crystal	symmetry	system	theory	remark	smallest-magnitude principal value of the HFC tensor A(¹³⁹La) [MHz]	¹³⁹La A-tensor principal component (intermediate in magnitude) [MHz]	largest-magnitude principal value of the ¹³⁹La hyperfine tensor [MHz]
hexagonal lanthanum oxide	P$\bar{3}$m1, trigonal	Zr on the La site complexed with an O vacancy, charge 0, spin 1/2, on the O site with 4 La at a mean 2.39 Å, about Cs symmetry, nucleus: La with 7 O at 2.36 to 2.69 Å, 3.99 Å from the atom with the most spin, mean of 2 alike	HSE	hardly checked against measurements for such a metal; this charge is never the stable one; the orbital term is left out, and may be large; the isotropic part lacks core polarization	8.01	8.71	9.70